Calculated properties

When the (112̄0) facet of ordered Hf₀.₅Zr₀.₅C (R3̄m, rhombohedral) (9.9 Å film) is calculated with PET-MAD-S 1.6 (machine-learned potential), the specific surface energy is 3.60 J m-2.
When the (110) facet of B2 ScAg (Pm3̄m, cubic) (7.2 Å film) is calculated with PET-OMat-S (machine-learned potential), the specific surface energy is 1.03 J m-2.
When the (100) facet of In₂GaAs₂Sb (Imm2, orthorhombic) (4.3 Å film) is calculated with r²SCAN, the specific surface energy is 0.45 J m-2.
We ran DFT-LDA on the (110) surface of WCrN2 (I4mm) (3.9 Å film) (remark: doubtful: it includes the strain energy of another functional's geometry) and found that its specific surface energy is 1.86 J m-2.